Calculated properties

| Compound | Method | Remark | Rate constant k(25 °C) per path for terrace hops [s⁻¹] | Rate constant k(100 °C) per path for terrace hops [s⁻¹] | Rate constant k(250 °C) per path for terrace hops [s⁻¹] | Rate constant k(400 °C) per path for terrace hops [s⁻¹] |
|---|---|---|---|---|---|---|
| single adatom of Fe at a step of type A (square microfacet) on Co(0001) | transition-state theory on r²SCAN+rVV10 with RPBE's prefactor | this method missed its lab check on barriers; only a scale, as the barrier is under 3 kT | 1.5e+11 | 2.7e+11 | 5e+11 | 7e+11 |
| single Cu adatom at a triangular-microfacet step edge (B step) on the (0001) face of Zn | transition-state theory on r²SCAN+rVV10 | this method missed its lab check on barriers; only a scale, as the barrier is under 3 kT | 6.2e+11 | 8.2e+11 | 1.1e+12 | 1.3e+12 |